the gas-phase reaction ScCl3 → ScCl2 + Cl / ωB97M-V//PBE0-D3(BJ) (remark: not checked against measurements) / bond dissociation enthalpy at 298 K: 490.5 kJ/mol / Gibbs energy of reaction at 298 K and 1 bar: 450 kJ/mol / Gibbs energy of reaction at 500 K and 1 bar: 422 kJ/mol / Gibbs energy of reaction at 700 K and 1 bar: 393 kJ/mol
gas-phase reaction GeCl3(O2CH) → GeCl3 + O2CH / r2SCAN-D4//PBE0-D3(BJ) (remark: not checked against measurements) / bond dissociation enthalpy at 298 K: 320.9 kJ/mol
gas-phase reaction InF3(C2H4) → InF3 + C2H4 / ωB97M-V//PBE0-D3(BJ) (remark: this method missed its lab check) / bond dissociation enthalpy at 298 K: 72.5 kJ/mol / Gibbs energy of reaction at 298 K and 1 bar: 40 kJ/mol / Gibbs energy of reaction at 500 K and 1 bar: 15 kJ/mol / Gibbs energy of reaction at 700 K and 1 bar: -8 kJ/mol
gas-phase reaction TiMe(NMe2)3 → TiMe(NMe2)2 + NMe2 / ωB97M(2)//PBE0-D3(BJ) (remark: not checked against measurements) / bond dissociation enthalpy at 298 K: 353.7 kJ/mol
the gas-phase reaction Zr(OMe)4(NMe3) → Zr(OMe)4 + NMe3 / PBE0-D3(BJ) (remark: not checked against measurements) / bond dissociation enthalpy at 298 K: 63.4 kJ/mol / reaction entropy at 298 K and 1 bar: 139 J/(mol K)
gas-phase reaction TaCl4(SMe) → TaCl4 + SMe / ωB97M(2)//PBE0-D3(BJ) (remark: not checked against measurements) / bond dissociation enthalpy at 298 K: 270.3 kJ/mol
gas-phase reaction SePhCl → SeCl + Ph / ωB97M(2)//PBE0-D3(BJ) (remark: not checked against measurements) / bond dissociation enthalpy at 298 K: 313.9 kJ/mol
the gas-phase reaction SbCl2(NHtBu) → SbCl2 + NHtBu / CCSD(T)//PBE0-D3(BJ) (remark: not checked against measurements) / bond dissociation enthalpy at 298 K: 267.9 kJ/mol